First-principles data

With DFT (LDA), we obtain for NbW2MoSi8 (P2/m) (biaxial ε∥ = +1.5%, (010) plane) a longest Mo bond length in the first coordination shell of 2.667 Å and a (010) out-of-plane strain of -1.127 %.

With PET-OMat-S (machine-learned potential), we obtain for ScTaC2 (P63/mmc) an E_f of -0.57 eV/atom.

Calculations on CdSiN2 (R3m) (pressure: 8 GPa) with DFT-PBE yield a volumetric change of -5.180 %.

With DFT (LDA), we obtain for stannite Cu2ZnGeTe4 an average volume per atom of 25.6 A^3/atom.

Calculations on SnSi3C2Ge2 (Pm) with SevenNet-0 (machine-learned potential) yield an E_f of 0.29 eV/atom.

Calculations on K2CdF2Br2 (P4/mmm) (on the lattice of K2CdF2I2) with DFT (LDA) yield a me* of 0.50 mₑ.

Calculations on PtNi2Si6 (P-3m1) with SevenNet-0 (machine-learned potential) yield an elastic stiffness c44 of 15.53 GPa, an isotropic Poisson ratio (VRH) of 0.457, a polycrystalline P-wave velocity of 5.299 km s⁻¹, a vt (polycrystal) of 1.487 km s⁻¹ and an elastic Debye temperature θD of 208.6 K.

With DFT (LDA), we obtain for tungsten trisulphide (WS3) (P4/ncc) a me* of 0.32 mₑ.

Calculations on Al7N2P3As2 (Cm) (at 3 GPa) with HSE06@PBE yield a computed minimum direct band gap of 1.638 eV.

With Stillinger-Weber (force field), we obtain for HgZn2S2Se (P3m1) a lowest optical-branch frequency at the BZ center (negative for an imaginary mode) of 60.07 cm^-1.

When NbTe4 (P4/mcc) is measured, a = 6.496, c = 6.823 Å (tetragonal, subcell of a 2a x 2b x 3c supercell). Calculations on niobium tetratelluride (NbTe4) (P4/mcc) with DFT-PBE yield a unit cell dimension a of 6.620 Å, a c of 6.936 Å, a D_calc of 6.593 g/cm^3 and an average nearest-neighbour interatomic distance of 2.902 Å.

Calculations on MgZn3O4 (Cc) with SevenNet-0 (machine-learned potential) yield an average volume per atom of 12.4 A^3/atom.